* Rb3K3Ag2O2 [P4mm]: DFT-r2SCAN orientationally averaged effective hole mass (harmonic average) 1.283 mₑ
* tetragonal potassium hexachloroniobate(V) [I4̄m2, no. 119]: MS2 (remark: doubtful: it includes the strain energy of another functional's geometry) energy difference ΔE with respect to the P21 phase 2.68 meV atom⁻¹
* monoclinic Ag₃LiI₄ [C2/m, no. 12]: GFN1-xTB (tight binding) min. optical phonon freq. at Γ (imag. as negative) 38.70 cm-1
* rock-salt scandium nitride [Fm3̄m, no. 225], +1.2% equibiaxial strain in (001): WC elastic strain energy 4.744 meV atom⁻¹, average of the two in-plane principal stresses (tension taken as positive) 5.469 GPa
* Zn2SSe [R3m], +1.6% uniaxial strain along [0001]: SevenNet-0 (machine-learned potential) cell volume per atom 22.1 Å3/atom
* orthorhombic NbTaO₅ [Pmm2, no. 25], shear strain of +5.4% between the [010] and [100] directions: DFT (LDA) theoretical minimum direct band gap 2.406 eV
* monoclinic ZnHg₅SSe₅ [Pm, no. 6]: Stillinger-Weber (force field) min. optical phonon freq. at Γ (imag. as negative) 39.20 cm-1
* Ge3Si3N8 [R3], -2.4% uniaxial strain along [0001]: DFT-PBEsol uniaxial stress (+ tensile, − compressive) -10.45 GPa
* MgAgAs-type NiErSb, -1.5% equibiaxial strain in (001): PET-OMat-S (machine-learned potential) elastic strain energy 6.547 meV atom⁻¹, average of the two in-plane principal stresses (tension taken as positive) -3.509 GPa
* trigonal Al₃InN₄ [P3m1, no. 156], -1% equibiaxial strain in (0001): DFT-PBEsol lattice parameter a 3.175 Å, c lattice constant 21.04 Å, ρ 4.552 g cm⁻³, average nearest-neighbor distance 1.910 Å, minimum distance from Al to its nearest neighbors 1.869 Å, longest Al bond length in the first coordination shell 1.926 Å
* In2GaP3 [P3m1]: RPBE cell volume per atom 25.6 Å3/atom
* spinel cadmium indate, [110] axis strained by +1.5%, remaining dimensions unchanged: CHGNet 0.3.0 (machine-learned potential) elastic strain energy 1.570 meV atom⁻¹, uniaxial stress (+ tensile, − compressive) 2.276 GPa